[transition-state theory on HSE06-D3(BJ)//r²SCAN+rVV10] amorphous HfO2 surface bearing 6.7 OH groups per nm², reaction [C6H6N]* + Hf(NO3)4 → NO3* + [C6H6N]Hf(NO3)3 at a full inhibitor layer of aniline (bound by aniline + OH* → C6H6N* + H2O; 4.2 per nm²), less one molecule per cell,, 1.19 nm² surface unit cell, gas-phase pressure of 10 Pa (remark: not checked against measurements; from a constrained structure, not a true saddle; one patch of a glass that a learned potential made; with estimated vibrations): log10 of the rate constant of the reaction from the adsorbed state in s⁻¹ (250 °C) = -0.2